F4K3Tl (space group Pm-3m) by r2SCAN -> ε_elec from r2SCAN 2.47
AgBaLiS2 (space group P3m1) by r2SCAN -> ε_elec from r2SCAN 5.34
Ag2Br6Zr (space group R-3) by r2SCAN -> ε_elec from r2SCAN 4.49
Br2O11Te4Zr2 (space group P-1) by r2SCAN -> ε_elec from r2SCAN 4.64
LiVO3 (lithium metavanadate) (space group R3c) by r2SCAN -> ε_elec from r2SCAN 5.45
OSeZr (space group Pnma) by r2SCAN -> ε_elec from r2SCAN 7.60
Li4MoO5 (space group P-1) by r2SCAN -> ε_elec from r2SCAN 3.88
ScOI (space group Pmmn) by r2SCAN -> ε_elec from r2SCAN 4.50